Computed values

| compound | case | method | remark | est. post-escape outward K.E. of SiH (recoil energy 8.174 eV) [eV] | est. post-escape outward K.E. of SiH (recoil energy 9.705 eV) [eV] |
|---|---|---|---|---|---|
| clean Si(100)-p(2×2) (buckled dimers) + 0.8 HBr/nm² | recoil ejection of SiH from the surface, kick along the outward normal to the group SiH as a whole, which has 3 Si-Si bonds to the surface and whose Si lies 2.02 Å below the highest atom, 1.18 nm² cell at 0 K | r²SCAN molecular dynamics | not checked against measurements | 0.04 | 2.09 |